We ran r²SCAN on TbAuGe in P63mc and found that its reflectance (450 nm) is 58 %, its reflectance (550 nm) is 65 %, its reflectance (633 nm) is 61 % and its reflectance (650 nm) is 60 %. We ran r²SCAN on Lu (lutecium) in R3̄m and found that its reflectance (450 nm) is 52 %, its reflectance (550 nm) is 52 %, its reflectance (633 nm) is 53 % and its reflectance (650 nm) is 54 %. We ran r²SCAN on Au₈Al in I4/mmm and found that its reflectance (450 nm) is 48 %, its reflectance (550 nm) is 60 %, its reflectance (633 nm) is 85 % and its reflectance (650 nm) is 86 %. We ran r²SCAN on AuTi4N2S in P-6m2 and found that its reflectance (450 nm) is 50 %, its reflectance (550 nm) is 53 %, its reflectance (633 nm) is 57 % and its reflectance (650 nm) is 56 %.